* MoSi2 in I4/mmm, dissolved Nb, rich limits set by the pure elements or spontaneous vacancies, ignoring other compounds: RPBE on r2SCAN geometries (remark: the same calculation in r2SCAN missed its lab check; may not be converged with the cell's size; this route is in doubt) Q (V_Mo mechanism, equilibrium, Mo-rich, from the most stable site) 9.42 eV, activation energy for Mo-vacancy-mediated diffusion at equilibrium under Si-rich conditions, referenced to the most stable site 8.03 eV